Q: What does PBEsol give for Cu2InAlS4 in I-42m?
A: The elastic constant C13 is 69.81 GPa, the elastic constant C33 is 107.6 GPa, the elastic constant C44 is 41.18 GPa, the Poisson's ratio (Hill average) is 0.337, the longitudinal speed of sound in a polycrystal is 5.409 km/s and the transverse speed of sound in a polycrystal is 2.682 km/s.